DFT results

[r2SCAN meta-GGA] monoclinic Sr8Ag2Au in C2/m, Au-197 Mossbauer data: ΔE_Q(Au) = 0.64 mm/s, EFG V_zz (Au) = 5.71 ×10²¹ V/m², (V_xx − V_yy)/V_zz at the Au site = 0.61
[r2SCAN meta-GGA] monoclinic Ca8Pt2Au in Cm, Au-197 Mossbauer data: ΔE_Q(Au) = 1.11 mm/s, EFG V_zz (Au) = 9.15 ×10²¹ V/m², (V_xx − V_yy)/V_zz at the Au site = 0.98
[r2SCAN meta-GGA] monoclinic BiIrS in P21/c, Ir-193 Mossbauer data: ΔE_Q(Ir) = -1.08 mm/s, EFG V_zz (Ir) = -6.56 ×10²¹ V/m², (V_xx − V_yy)/V_zz at the Ir site = 0.65
[r2SCAN meta-GGA] Pt2AuZn8 in Immm, 197Au Mössbauer spectrum: ΔE_Q(Au) = -0.95 mm/s, EFG V_zz (Au) = -8.72 ×10²¹ V/m², (V_xx − V_yy)/V_zz at the Au site = 0.41
[r2SCAN meta-GGA] hexagonal NdAuSn in P63mc, Au-197 Mossbauer data: ΔE_Q(Au) = 0.89 mm/s, EFG V_zz (Au) = 8.42 ×10²¹ V/m², (V_xx − V_yy)/V_zz at the Au site = 0.00
[r2SCAN meta-GGA] hexagonal SrAuAs in P63/mmc, Au-197 Mossbauer data: ΔE_Q(Au) = 4.82 mm/s, EFG V_zz (Au) = 45.4 ×10²¹ V/m², (V_xx − V_yy)/V_zz at the Au site = 0.00
[r2SCAN meta-GGA] hexagonal CoAuSe2 in P63/mmc, Au-197 Mossbauer data: ΔE_Q(Au) = -4.34 mm/s, EFG V_zz (Au) = -40.9 ×10²¹ V/m², (V_xx − V_yy)/V_zz at the Au site = 0.00
[r2SCAN meta-GGA] AuInSn in P-1, 197Au Mössbauer spectrum: ΔE_Q(Au) = -0.69 mm/s, EFG V_zz (Au) = -6.18 ×10²¹ V/m², (V_xx − V_yy)/V_zz at the Au site = 0.56